{"compound": "amorphous InGaZnO4 (cooled at 3 K/ps)", "system": "O atom (bonded to 1 In, 1 Ga and 2 Zn; to 1 In, 1 Ga and 1 Zn without the defect; 3.58 Å from the defect) at an O vacancy holding one H (charge -1; as H on metal; the missing O was bonded to 2 In, 1 Ga and 1 Zn; nearest metals Zn at 1.7 Å, Ga at 1.7 Å, In at 2.0 Å, In at 2.3 Å and Zn at 3.2 Å)", "method": "r2SCAN meta-GGA", "remark": "such values missed their lab check; a learned potential made the glass; it may ionize in a larger cell; metals trap two of the electrons, and in HSE06 such forms are almost never as stable as charge +1", "C_Q(¹⁷O) [MHz]": -2.13, "EFG asymmetry parameter η": 0.39}